r²SCAN+rVV10 predicts that a Fm$\bar{3}$m Rh (111)/P$\bar{4}$m2 AlInAs$_2$ (100) [zincblende (110)] junction, fit 4 (remark: this method failed a lab check: work of separation) has a work of separation of 2.89 J/m².

r²SCAN+rVV10 predicts that a Pm$\bar{3}$m YAg (100)/Pnnm FeP$_2$ (010) junction, fit 4 (remark: this method failed a lab check: work of separation) has a work of separation of 2.74 J/m².

r²SCAN+rVV10 gives an Ia$\bar{3}$ Pr$_2$O$_3$ (110)/F$\bar{4}$3m GaAs (110) junction a work of separation of 1.43 J/m², a shortest distance across of 1.89 Å and an interface dipole of -2.76 eV.

r²SCAN+rVV10 predicts that δ-MoN-type MoN (10$\bar{1}$1) with a TiN (001) overlayer has a work of separation of 2.69 J/m², a work of adhesion (at most twice the metal's surface energy) of 2.69 J/m², a contact angle of 59.3 degrees and a spacing of 1.90 Å.

r²SCAN+rVV10 predicts that a Pmc2$_1$ AlInN$_2$ (100) [wurtzite (11-20)]/F$\bar{4}$3m GaAs (110) junction has a work of separation of 1.33 J/m², a shortest distance across of 1.93 Å and an interface dipole of -0.731 eV.

r²SCAN+rVV10 gives a Fm$\bar{3}$m Pt (100)/F$\bar{4}$3m BN (110) junction (remark: this method failed a lab check: work of separation) a work of separation of 1.99 J/m².

r²SCAN+rVV10 predicts that a Pm$\bar{3}$m TlBr (100)/Pm$\bar{3}$m BaSnO$_3$ (100) junction has a work of separation of 0.883 J/m², a shortest distance across of 2.70 Å and an interface dipole of -1.05 eV.

r²SCAN+rVV10 gives a Fm$\bar{3}$m RbH (100)/I$\bar{4}$2d CdSnP$_2$ (100) junction a work of separation of 0.672 J/m², a shortest distance across of 1.42 Å and an interface dipole of -2.97 eV.